Q: What does DFT-r2SCAN give for Ba3Sr4Ca3 [Pm]?
A: The 5d-projected local density of states at the Fermi level per eV per barium atom is 0.70, the 4d-projected local density of states at the Fermi level per eV per strontium atom is 0.63 and the 3d-projected local density of states at the Fermi level per eV per calcium atom is 0.42.

Q: What does DFT-r2SCAN give for Y2FeRu5B2 [P4/mbm]?
A: The 4d-projected local density of states at the Fermi level per eV per yttrium atom is 0.28, the 3d-projected local density of states at the Fermi level per eV per iron atom is 0.42, the 4d-projected local density of states at the Fermi level per eV per ruthenium atom is 1.02 and the 2p-projected local density of states at the Fermi level per eV per boron atom is 0.23.

Task: estimate the DFT-r2SCAN result for HoAsSe [Pnma].
Answer: 5d-projected local density of states at the Fermi level per eV per holmium atom 0.002, 4s-projected local density of states at the Fermi level per eV per arsenic atom 0.003, 4p-projected local density of states at the Fermi level per eV per arsenic atom 0.014 and 4p-projected local density of states at the Fermi level per eV per selenium atom 0.002

Q: What does DFT-r2SCAN give for AuCa6Zn5 [Cmmm, #65]?
A: The 3d-projected local density of states at the Fermi level per eV per calcium atom is 0.60, the 5d-projected local density of states at the Fermi level per eV per gold atom is 0.051 and the 3d-projected local density of states at the Fermi level per eV per zinc atom is 0.005.

Q: What does DFT-r2SCAN give for Al9LaPd2 [I4_1/amd, #141]?
A: The 5d-projected local density of states at the Fermi level per eV per lanthanum atom is 0.53, the 4f-projected local density of states at the Fermi level per eV per lanthanum atom is 0.20, the 4d-projected local density of states at the Fermi level per eV per palladium atom is 0.18 and the 3p-projected local density of states at the Fermi level per eV per aluminum atom is 0.21.

Q: What does DFT-r2SCAN give for BiIn2Y5 [I4/mcm, #140]?
A: The 4d-projected local density of states at the Fermi level per eV per yttrium atom is 0.94, the 5s-projected local density of states at the Fermi level per eV per indium atom is 0.013, the 5p-projected local density of states at the Fermi level per eV per indium atom is 0.19, the 6s-projected local density of states at the Fermi level per eV per bismuth atom is 0.004 and the 6p-projected local density of states at the Fermi level per eV per bismuth atom is 0.049.

Q: What does DFT-r2SCAN give for Al14MgZn [Amm2, #38]?
A: The 3d-projected local density of states at the Fermi level per eV per zinc atom is 0.014 and the 3p-projected local density of states at the Fermi level per eV per aluminum atom is 0.24.

Task: estimate the DFT-r2SCAN result for In2SnY [I-4m2, #119].
Answer: 4d-projected local density of states at the Fermi level per eV per yttrium atom 0.75, 5s-projected local density of states at the Fermi level per eV per indium atom 0.056, 5p-projected local density of states at the Fermi level per eV per indium atom 0.21, 5s-projected local density of states at the Fermi level per eV per tin atom 0.046 and 5p-projected local density of states at the Fermi level per eV per tin atom 0.33

Q: What does DFT-r2SCAN give for AgAuHf [I4mm, #107]?
A: The 5d-projected local density of states at the Fermi level per eV per hafnium atom is 0.63, the 4d-projected local density of states at the Fermi level per eV per silver atom is 0.036 and the 5d-projected local density of states at the Fermi level per eV per gold atom is 0.057.

Q: What does DFT-r2SCAN give for AlGeNi4 [Pmc2_1, #26]?
A: The 3d-projected local density of states at the Fermi level per eV per nickel atom is 0.39, the 3p-projected local density of states at the Fermi level per eV per aluminum atom is 0.17, the 4s-projected local density of states at the Fermi level per eV per germanium atom is 0.025 and the 4p-projected local density of states at the Fermi level per eV per germanium atom is 0.19.

Task: estimate the DFT-r2SCAN result for Ga2Pd6Sr3 [Im-3m, #229].
Answer: 4d-projected local density of states at the Fermi level per eV per strontium atom 0.45, 4d-projected local density of states at the Fermi level per eV per palladium atom 0.19, 4s-projected local density of states at the Fermi level per eV per gallium atom 0.047 and 4p-projected local density of states at the Fermi level per eV per gallium atom 0.48

Q: What does DFT-r2SCAN give for Ni5Sc4Sr [P4/mmm, #123]?
A: The 4d-projected local density of states at the Fermi level per eV per strontium atom is 0.64, the 3d-projected local density of states at the Fermi level per eV per scandium atom is 0.52 and the 3d-projected local density of states at the Fermi level per eV per nickel atom is 0.34.